Calculated properties

Within r²SCAN+rVV10, one Cu atom on free-standing graphene with a trivacancy (adsorption geometry, 69-atom sheet under periodic boundary conditions) is found to have an adatom-side work function of 4.47 eV.

An O atom (bonded to 4 In; 3.46 Å from the defect) at an O vacancy holding one H (charge -1; as H on metal; the missing O was bonded to 1 In, 1 Ga and 2 Zn; nearest metals Ga at 2.0 Å, In at 2.1 Å, Zn at 2.3 Å, Zn at 2.4 Å and In at 3.6 Å) in amorphous InGaZnO4 was studied in r2SCAN (remark: such values missed their lab check; a learned potential made the glass; it may ionize in a larger cell; metals trap two of the electrons, and in HSE06 such forms are almost never as stable as charge +1; the sign means little, as η is near 1), where its C_Q(¹⁷O) equals -1.82 MHz and its quadrupolar asymmetry parameter η$_{Q}$ equals 0.94.